First-principles data

amorphous Ga-Zn oxide (Ga:Zn = 2:1), O atom (bonded to 2 Ga and 1 Zn at 1.84 to 2.04 Å), defect-free, quenched sample 4 by r2SCAN (remark: such values missed their lab check; a learned potential made the glass) => quadrupole coupling C_Q of ¹⁷O 5.06 MHz, field-gradient asymmetry η 0.68
amorphous 1:3:6 indium-gallium-zinc oxide, O atom (bonded to 4 Zn; 3.48 Å from the defect) at an O vacancy (charge +2; the missing O was bonded to 1 Ga and 3 Zn; nearest metals Zn at 2.0 Å, Zn at 2.5 Å, Zn at 2.8 Å, Zn at 2.8 Å and Ga at 3.0 Å) by HSE06 on r2SCAN geometries (remark: such values missed their lab check; a learned potential made the glass; includes a lasting rearrangement of the glass) => quadrupole coupling C_Q of ¹⁷O -1.64 MHz
amorphous In-Ga-Zn oxide (In:Ga:Zn = 4:1:1), O atom (bonded to 2 In and 1 Ga; 2.85 Å from the defect) at an O vacancy holding one H (charge +1; as H on metal; the missing O was bonded to 3 In; nearest metals In at 2.1 Å, In at 2.2 Å, In at 2.9 Å, In at 3.7 Å and In at 3.7 Å) by HSE06 on r2SCAN geometries (remark: such values missed their lab check; a learned potential made the glass) => quadrupole coupling C_Q of ¹⁷O 5.75 MHz
amorphous 5:1:6 indium-gallium-zinc oxide, O atom (bonded to 1 In, 1 Ga and 1 Zn; 2.83 Å from the defect) at an O vacancy holding two H (charge +2; as one H on metal and a hydroxyl; the missing O was bonded to 4 Zn; nearest metals Zn at 1.9 Å, Zn at 1.9 Å, Zn at 2.0 Å, Zn at 2.0 Å and Ga at 3.6 Å) by r2SCAN (remark: such values missed their lab check; a learned potential made the glass) => quadrupole coupling C_Q of ¹⁷O 4.81 MHz, field-gradient asymmetry η 0.30
amorphous In-Ga-Zn oxide (In:Ga:Zn = 2:1:1), O atom (bonded to 1 In, 1 Ga and 1 Zn at 1.83 to 2.19 Å), defect-free, quenched sample 8 by HSE06 on r2SCAN geometries (remark: such values missed their lab check; a learned potential made the glass; the sign means little, as η is near 1) => quadrupole coupling C_Q of ¹⁷O 3.65 MHz
amorphous 5:1:3 indium-gallium-zinc oxide, O atom (bonded to 3 In and 1 Zn at 2.01 to 2.24 Å), defect-free, melt-quenched sample 6 by r2SCAN (remark: such values missed their lab check; a learned potential made the glass) => quadrupole coupling C_Q of ¹⁷O -2.33 MHz, field-gradient asymmetry η 0.27
amorphous 2:1:3 indium-gallium-zinc oxide, O atom (bonded to 1 In and 2 Zn; 2.97 Å from the defect) at interstitial H (charge +1; as a hydroxyl; nearest metals Zn at 2.4 Å, In at 2.7 Å, In at 2.7 Å, Zn at 2.9 Å and Zn at 3.0 Å) by HSE06 on r2SCAN geometries (remark: such values missed their lab check; a learned potential made the glass) => quadrupole coupling C_Q of ¹⁷O 5.17 MHz
indium zinc oxide (amorphous, 1 In per 3 Zn), O atom (bonded to 1 In and 3 Zn; 3.91 Å from the defect) at an O vacancy holding two H (charge +2; as one H on metal and a hydroxyl; the missing O was bonded to 4 Zn; nearest metals Zn at 1.9 Å, Zn at 1.9 Å, Zn at 2.1 Å, Zn at 3.2 Å and Zn at 3.4 Å) by r2SCAN (remark: such values missed their lab check; a learned potential made the glass) => quadrupole coupling C_Q of ¹⁷O 2.76 MHz, field-gradient asymmetry η 0.52
amorphous In-Zn oxide (In:Zn = 1:5), O atom (bonded to 4 Zn at 1.91 to 2.26 Å), defect-free, quenched sample 5 by r2SCAN (remark: such values missed their lab check; a learned potential made the glass) => quadrupole coupling C_Q of ¹⁷O -2.07 MHz, field-gradient asymmetry η 0.65
indium zinc oxide (amorphous, 1 In per 2 Zn), O atom (bonded to 2 In and 1 Zn; 3.66 Å from the defect) at an O vacancy with two H 4.1 and 4.2 Å away (charge 0; as two H on metals; the missing O was bonded to 4 In; the metals nearest to the vacant site are In at 2.3 Å, In at 2.6 Å, In at 2.6 Å, In at 2.8 Å and Zn at 3.0 Å) by LAK on r2SCAN geometries (remark: such values missed their lab check; a learned potential made the glass) => quadrupole coupling C_Q of ¹⁷O 3.26 MHz
amorphous In-Ga-Zn oxide (In:Ga:Zn = 1:2:1), O atom (bonded to 3 Ga; 3.77 Å from the defect) at an O vacancy with two H 2.2 and 4.7 Å away (charge +2; as one H on metal and a hydroxyl; the missing O was bonded to 2 In, 1 Ga and 1 Zn; the metals nearest to the vacant site are Zn at 2.0 Å, Ga at 2.1 Å, In at 2.5 Å, In at 2.9 Å and Ga at 3.2 Å) by r2SCAN (remark: such values missed their lab check; a learned potential made the glass) => quadrupole coupling C_Q of ¹⁷O 5.02 MHz, field-gradient asymmetry η 0.70
indium gallium oxide (amorphous, 3 In per 1 Ga), O atom (bonded to 2 In and 2 Ga at 1.84 to 2.43 Å), defect-free, melt-quenched sample 7 by r2SCAN (remark: such values missed their lab check; a learned potential made the glass) => quadrupole coupling C_Q of ¹⁷O -3.77 MHz, field-gradient asymmetry η 0.59